Ba2GeN2 (space group Cmce, orthorhombic); DFT (r2SCAN); mean phonon frequency 210 cm-1; Debye temperature of the mean phonon frequency 403 K; widest phonon gap 132 cm-1; zero point energy 39.1 meV/atom; isochoric specific heat at 298 K 0.295 J/(g K)
MgWO4 (space group C2/c); r²SCAN+rVV10; mean phonon frequency (Mg) 304 cm-1; mean phonon frequency (W) 199 cm-1; mean phonon frequency (O) 488 cm-1
MnHf(SO4)3 (space group R3c); r²SCAN+U; mean phonon frequency (Mn) 188 cm-1; mean phonon frequency (Hf) 163 cm-1; mean phonon frequency (S) 700 cm-1; mean phonon frequency (O) 505 cm-1
Sr4PtO6 (space group R-3c, rhombohedral); DFT (r2SCAN); mean phonon frequency (Sr) 147 cm-1; mean phonon frequency (Pt) 188 cm-1; mean phonon frequency (O) 383 cm-1
SrGaF5 (space group C2/c, monoclinic); DFT (r2SCAN); mean phonon frequency (Sr) 149 cm-1; mean phonon frequency (Ga) 258 cm-1; mean phonon frequency (F) 284 cm-1
BaZnTe2O7 (space group Ama2); DFT (r2SCAN); mean phonon frequency (Ba) 95 cm-1; mean phonon frequency (Zn) 182 cm-1; mean phonon frequency (Te) 216 cm-1; mean phonon frequency (O) 433 cm-1
Sc2Ti2O7 (space group C2/m, monoclinic); DFT (r2SCAN); mean phonon frequency (Sc) 275 cm-1; mean phonon frequency (Ti) 367 cm-1; mean phonon frequency (O) 425 cm-1
CuIn2S4 (space group I-4, tetragonal); DFT (r2SCAN); mean phonon frequency (Cu) 133 cm-1; mean phonon frequency (In) 117 cm-1; mean phonon frequency (S) 234 cm-1
MgCoFe4O8 (space group R3m); r²SCAN+U; mean phonon frequency (Mg) 346 cm-1; mean phonon frequency (Co) 215 cm-1; mean phonon frequency (Fe) 253 cm-1; mean phonon frequency (O) 443 cm-1
MgAsS3 (space group C2/m); r²SCAN+rVV10; mean phonon frequency (Mg) 221 cm-1; mean phonon frequency (As) 231 cm-1; mean phonon frequency (S) 238 cm-1
ZrSnO4 (space group C2/c, monoclinic); DFT (r2SCAN); mean phonon frequency (Zr) 215 cm-1; mean phonon frequency (Sn) 209 cm-1; mean phonon frequency (O) 456 cm-1
LiMnO4·3H2O (space group P63mc, hexagonal); r²SCAN+rVV10; mean phonon frequency (Li) 362 cm-1; mean phonon frequency (Mn) 444 cm-1; mean phonon frequency (O) 416 cm-1; mean phonon frequency (H) 1663 cm-1
Tl2CO3 (space group C2/m, monoclinic); r²SCAN+rVV10; mean phonon frequency (Tl) 55 cm-1; mean phonon frequency (C) 962 cm-1; mean phonon frequency (O) 448 cm-1
La3NiPd2Sn3 (space group P-62m, hexagonal); DFT (r2SCAN); mean phonon frequency (La) 104 cm-1; mean phonon frequency (Ni) 133 cm-1; mean phonon frequency (Pd) 88 cm-1; mean phonon frequency (Sn) 115 cm-1
double perovskite LiNd2OsO6; DFT (r2SCAN); mean phonon frequency (Li) 335 cm-1; mean phonon frequency (Nd) 134 cm-1; mean phonon frequency (Os) 193 cm-1; mean phonon frequency (O) 422 cm-1
K2MoO4 (space group C2/m, monoclinic); DFT (r2SCAN); mean phonon frequency (K) 125 cm-1; mean phonon frequency (Mo) 287 cm-1; mean phonon frequency (O) 406 cm-1
AgCu3F7 (space group P-1); DFT (r2SCAN); mean phonon frequency (Ag) 88 cm-1; mean phonon frequency (Cu) 195 cm-1; mean phonon frequency (F) 283 cm-1
zircon-type HoVO4; DFT (r2SCAN); mean phonon frequency (Ho) 134 cm-1; mean phonon frequency (V) 435 cm-1; mean phonon frequency (O) 438 cm-1
Cs2WO4 (space group Pnma, orthorhombic); DFT (r2SCAN); mean phonon frequency (Cs) 59 cm-1; mean phonon frequency (W) 184 cm-1; mean phonon frequency (O) 406 cm-1
Ag2PdPt3S8 (space group P2/m, monoclinic); DFT (r2SCAN); mean phonon frequency (Ag) 83 cm-1; mean phonon frequency (Pd) 190 cm-1; mean phonon frequency (Pt) 140 cm-1; mean phonon frequency (S) 291 cm-1
RbAgSe4 (space group P212121, orthorhombic); r²SCAN+rVV10; mean phonon frequency (Rb) 68 cm-1; mean phonon frequency (Ag) 82 cm-1; mean phonon frequency (Se) 132 cm-1
RbBe2(BO3)F2 (space group R-3c, rhombohedral); DFT (r2SCAN); mean phonon frequency (Rb) 79 cm-1; mean phonon frequency (Be) 704 cm-1; mean phonon frequency (B) 939 cm-1; mean phonon frequency (O) 571 cm-1; mean phonon frequency (F) 276 cm-1
Sr3NiIrO6 (space group R-3c, rhombohedral); r²SCAN+U; mean phonon frequency (Sr) 144 cm-1; mean phonon frequency (Ni) 153 cm-1; mean phonon frequency (Ir) 195 cm-1; mean phonon frequency (O) 383 cm-1
Ga3VO7 (space group R3m, rhombohedral); DFT (r2SCAN); mean phonon frequency (Ga) 236 cm-1; mean phonon frequency (V) 440 cm-1; mean phonon frequency (O) 461 cm-1